PBEsol run on ferroelectric LiTaO3, +1.6% biaxial strain parallel to (10-10) finished: lowest optical-branch frequency at the BZ center (negative for an imaginary mode) = 135.5 1/cm, average high-frequency dielectric constant = 5.053, orientationally averaged refractive index in the long-wavelength limit = 2.248 [lab value: unstrained LiTaO3 (R3c): electronic permittivity = 4.527 (single crystal, along c, 300 K, polarized infrared reflectivity), refractive index = 2.18 (at 633 nm, zero field)]
MACE-MPA-0 (machine-learned potential) run on Y2ZrZn [P4mm] finished: lowest optical-branch frequency at the BZ center (negative for an imaginary mode) = 79.79 1/cm